Compound	Space group	Case	Method	Result	experimental value
ordered Hf0.5Zr0.5O2	P21/c, No. 14	-	r2SCAN	density ρ 7.00 g/cc; cohesive energy of the solid 7.62 eV/atom	-
TiOsO3	R-3, No. 148	-	r2SCAN+U+rVV10	shear modulus 88 GPa; Young's modulus E 236 GPa	-
UO2(SO4)	C2/m, No. 12	(0 0 1)-oriented surface	r2SCAN+rVV10	E_surf 0.1 J/m2	-
MgGa3SnP5	P1	-	HSE06	theoretical bandgap energy 2.0 eV	-
Si16O31	C2	-	r2SCAN+rVV10	E_f -3.0 eV/atom	-
GaAl2Si2As3	Pmn21, No. 31	-	a search for surface states (r2SCAN)	theoretical extension of empty surface states into the gap from the conduction band edge 0.29 eV; theoretical extent of occupied surface states into the band gap 0.00 eV; theoretical portion of the bandgap spanned by surface states 0.29 eV	-
Ba2Pd3PtTl2In2	P-4m2	(112) surface	RPBE	adsorption energy of atomic oxygen at the GGA-RPBE level 0.21 eV; E_ads of CO (RPBE) -1.06 eV; RPBE adsorption energy of O relative to that of CO 1.27 eV	-
GeS	P-421m	-	r2SCAN	E_f -0.2 eV/atom	GeS (orthorhombic, Pnma): formation enthalpy -69 kJ/mol